First-principles data

Q: What does DFT-PBEsol give for the (100) surface of HfO2 (space group P42/nmc) (3.6 Å film) (remark: doubtful: the cells may differ in a second way, such as a distortion that only some of them made, so their differences needn't come from the stated change)?
A: The IP is 6.1 eV.

Task: estimate the HSE12s result for a (11-20) slab of PdPbF6 (space group No. 166) (7.3 Å slab).
Answer: IP 10.6 eV

Task: estimate the r2SCAN+rVV10 result for a sheet of BiSbSeTe2 (space group Cm) (1 layer) (remark: doubtful).
Answer: IP 5.8 eV

Q: What does SCAN+rVV10 give for a (110) slab of Ba4SbBr5 (space group No. 12) (19.0 Å slab)?
A: The IP is 4.0 eV.

Q: What does r2SCAN+D3(BJ)-ATM give for a (10-11) slab of Ce2N2Se (space group No. 164) (6.1 Å slab)?
A: The IP is 2.8 eV.

Q: What does DFT (LDA) give for a 2D sheet of ordered SnS0.5Se1.5 (space group No. 10) (2 ML)?
A: The IP is 6.2 eV.

Task: estimate the DFT-PBEsol result for a (100) slab of sodium tetraiodoaluminate (space group No. 82) (14.3 Å slab).
Answer: IP 6.5 eV

Task: estimate the SCAN+rVV10 result for the (010) surface of CsClF2 (space group Pnnm) (7.6 Å film).
Answer: IP 7.2 eV